Compound, Case, Method, Remark, Thermodynamic transition level ε(+2/+1) relative to the valence band maximum of amorphous InGaZnO4 [eV]
"missing O atom with Cl added, near the boundary of amorphous SiO2 on amorphous InGaZnO4", "in the amorphous InGaZnO4, 0.8 Å away from interface 1", r²SCAN, one site in one model; one charge is only metastable; the glass itself may hold the carrier; the same calculation in HSE06 missed its lab check, -0.27